Calculated properties

* tetragonal BiOI [P4/nmm], sheet, 3 layers: HSE06@PBE CBM depth below vacuum 4.53 eV
* (0001)-oriented quartz-type germania surface, film thickness 9.6 Å: r2SCAN+rVV10 CBM depth below vacuum 4.90 eV
* TaNbWSe4S2 [Cm], sheet, 2 layers: PBE+D3(BJ) (remark: doubtful) CBM depth below vacuum 5.39 eV
* (001)-oriented rutile-type zirconium dioxide surface [P4_2/mnm], film thickness 6.5 Å: HSE06@PBE CBM depth below vacuum 1.77 eV; vs experiment: ZrO2 (phase not stated): electron affinity 2.4 eV